Calculated properties

| compound | symmetry | method | mass density [g/cm^3] | ΔE vs. competing phases [meV/atom] | Fermi-level density of states [per eV per atom] |
|---|---|---|---|---|---|
| Bi₂Ga₂Te₅ | P3̄m1, #164 | DFT (LDA) | 7.71 | 88 | 0.36 |